Compound; Case; Theory; Remark; Initial-state O 1s core-level binding energy shift relative to the O average in the defect-free film [eV]; Initial-state O 1s core-level shift (CLS) from the same atom's binding energy in the pristine structure [eV]
amorphous ternary oxide containing indium and zinc in a mole ratio of 1 to 2; "O atom (bonded to 4 Zn; 2.56 Å from the defect) at interstitial H (charge -1; as H on metal; nearest metals Zn at 1.6 Å, In at 2.2 Å, Zn at 2.4 Å, Zn at 3.1 Å and In at 3.3 Å)"; DFT-r2SCAN; "not checked against measurements; a learned potential made the glass; usually not the lowest form at this charge; without the cell's charged background, about 0.2 eV higher per unit of positive charge; with the core hole its sign may differ"; -0.39; -0.13